Computed values

## Ga2AlZn3Hf (space group C2/m), C2/m order with 33% unlike pairs
HSE06 results
remark: doubtful: it includes the strain energy of another functional's geometry
energy per atom referenced to the C2/m-ordered phase with 67% unlike pairs: 2.628 meV atom⁻¹